| Formula | System | Theory | Zn-O distance (bond to the leaving group) [Å] | Magnitude of the imaginary frequency [cm-1] |
|---|---|---|---|---|
| second transition state in the aqueous cleavage of the Zn-O bond of Zn(OH)(H2O)2-OSn(OH)3 (a cluster model of an oxide of In, Ga, Zn or Sn, such as IGZO or ITO) by H2O2 (keeping its O-O bond) | 3 further explicit waters, etchant at 1 mol/L, a path on which the metal first binds the new group; at this point: H transfer | B3LYP-D4/C-PCM | 2.043 | 535 |